Simulation summary

Task: estimate the rev-vdW-DF2 result for the TiSiNbGe₃(100) surface (space group C2) (4.3 Å film).
Answer: average DOS within approximately ±0.2 eV of the Fermi level 0.405 states/eV per atom

Task: estimate the r²SCAN result for a (010) film of MgPd3P (about 8 Å thick (on the ordered crystal's own axes), with Li for the outermost Mg).
Answer: average DOS within approximately ±0.2 eV of the Fermi level 0.541 states/eV per atom

Q: What does rev-vdW-DF2 give for the (110) surface plane of indium sulfide In₅S₇ (space group C2/m) (10.8 Å film)?
A: The average DOS within approximately ±0.2 eV of the Fermi level is 0.252 states/eV per atom.

Task: estimate the GGA-PBEsol result for the (100) surface plane of lanthanum nickel arsenide LaNiAs₂ (space group P4/nmm) (9.9 Å film).
Answer: average DOS within approximately ±0.2 eV of the Fermi level 0.820 states/eV per atom

Q: What does optB88-vdW give for the (112̄0) surface plane of BaPdInGa intermetallic (space group R3m) (6.7 Å film) (remark: doubtful)?
A: The average DOS within approximately ±0.2 eV of the Fermi level is 0.725 states/eV per atom.

Q: What does r²SCAN give for the L12 DyAl₃(111) surface (7.3 Å film)?
A: The average DOS within approximately ±0.2 eV of the Fermi level is 1.290 states/eV per atom, the spin polarization ratio near the Fermi energy is -64.21 % and the largest local spin magnetic moment μ_spin is 4.856 Bohr magnetons.

Q: What does HISS give for a two-dimensional (2D) nanosheet of tungsten tin sulfide WSnS₄ (space group Pmmn) (4 layers)?
A: The average DOS within approximately ±0.2 eV of the Fermi level is 0.175 states/eV per atom.

Q: What does HSE12 give for SrSc₄Ni₅ intermetallic (space group P4/mmm)?
A: The average DOS within approximately ±0.2 eV of the Fermi level is 0.435 states/eV per atom.

Task: estimate the GAM result for Pd2AuAgSn4 (space group P-3m1).
Answer: average DOS within approximately ±0.2 eV of the Fermi level 0.365 states/eV per atom

Task: estimate the HSE result for the (10-10) surface of TaMo2N3 (space group P-31m) (4.3 Å film).
Answer: average DOS within approximately ±0.2 eV of the Fermi level 0.354 states/eV per atom

Task: estimate the r²SCAN+SOC result for the (311) surface plane of purple plague (AuAl₂) (12.7 Å film).
Answer: average DOS within approximately ±0.2 eV of the Fermi level 0.412 states/eV per atom

Q: What does r²SCAN give for the (11-20) surface of MgCo4Ga3 (space group R-3m) (10.1 Å film)?
A: The average DOS within approximately ±0.2 eV of the Fermi level is 0.635 states/eV per atom.

Q: What does GGA-PBEsol give for a (110) thin film of CaCuBi intermetallic (about 9 Å thick, with Ba for the outermost Ca)?
A: The average DOS within approximately ±0.2 eV of the Fermi level is 0.217 states/eV per atom.

Task: estimate the r²SCAN+D4 result for the anticotunnite magnesium silicide(001) surface (16.0 Å film).
Answer: average DOS within approximately ±0.2 eV of the Fermi level 0.143 states/eV per atom

Task: estimate the PBEsol+SOC result for the (010) surface plane of niobium iron phosphide NbFeP (space group Pnma) (3.6 Å film).
Answer: average DOS within approximately ±0.2 eV of the Fermi level 0.991 states/eV per atom, largest local spin magnetic moment μ_spin 0.893 Bohr magnetons and maximum absolute site-resolved orbital moment m_orb 0.035 Bohr magnetons

Q: What does HSE03 give for the (100) surface plane of ruthenium tungsten oxide RuWO₅ (space group Pmma) (5.8 Å film)?
A: The average DOS within approximately ±0.2 eV of the Fermi level is 0.497 states/eV per atom.